Li₅In₃O₄ (Pm) / DFT-PBEsol / formation energy -1.26 eV per atom
Co₂LaSi (R3̄m), cell parameters taken from LaPt₂Si / DFT-PBE / net magnetic moment 0.45 μB per atom
TiO2 (Fd-3m) / DFT-PBE (remark: doubtful) / hole mass (harmonic mean over directions) 1.232 m_e [observed: TiO2 (anatase, I41/amd): hole mass 0.8 m_e (298 K)]
CrRe₂ (P3̄m1), +2.4% isotropic strain within the (101̄0) plane / DFT-PBE / lattice constant c 6.719 Å / density 16.25 g/cm³ / mean distance to the nearest neighbour 2.684 Å / shortest distance from Cr to its first shell of neighbours 2.684 Å / longest distance from Cr to its first shell of neighbours 2.793 Å / strain normal to the (10-10) plane -2.168 %
Ag₅FBr₄ (I4/mmm) / PET-MAD-S 1.6 (machine-learned potential) / volume 23.8 Å³ per atom
Cd₂SeTe (P4̄m2), -2.4% isotropic strain within the (001) plane / PBE+SOC / lowest optical phonon at the zone centre (negative if imaginary) 33.46 cm⁻¹
W₂GaCuO₈ (P2), -3% isotropic strain within the (001) plane / DFT-PBE / computed smallest direct gap 0.621 eV
HgCd₂SSe₂ (I4̄m2) / DFT-PBE / elastic constant C44 22.14 GPa / Poisson's ratio (Hill average) 0.353 / longitudinal speed of sound in a polycrystal 3.358 km/s / transverse speed of sound in a polycrystal 1.600 km/s / elastic Debye temperature 174.9 K
WTaSSe₃ (Pm) / TPSS / density of states within about 0.4 eV of the Fermi level 0.326 states/eV per atom
VTa₂Ti₃N₆ (Amm2) / DFT (LDA) / computed band gap 0.00 eV
SnGe₃Te₄ (Pm) / rev-vdW-DF2 (remark: doubtful: the gap is so narrow that the bands may be crossed or inverted) / computed band gap 0.08 eV
AuNi₆K₄Si₂ (R3̄m) / DFT-PBE / volume 19.8 Å³ per atom
BiAs2SbSe3Te3, sheet / DFT-PBEsol / lattice constant a 4.024 Å / lattice constant b 7.046 Å / mean distance to the nearest neighbour 2.741 Å / height between the outermost atoms 7.059 Å
Pb2SeTe (P4mm), +0.5% uniaxial strain along [001] / DFT-r2SCAN / energy relative to the unstrained cell 0.131 meV/atom / uniaxial stress, positive in tension 0.318 GPa
Sn₄Au₂NiPd (P3̄m1) / MACE-MPA-0 (machine-learned potential) / formation energy -0.30 eV per atom
NiCoFe₂ (Pmmm) / DFT-PBEsol / lattice constant a 2.486 Å / lattice constant b 3.496 Å / lattice constant c 5.008 Å / density 8.748 g/cm³ / mean distance to the nearest neighbour 2.482 Å / shortest distance from Co to its first shell of neighbours 2.481 Å